{"compound": "MoPtS4", "space_group": "P-3m1", "method": "PBE+D3(BJ)", "formation energy from the elements [eV atom⁻¹]": -0.41}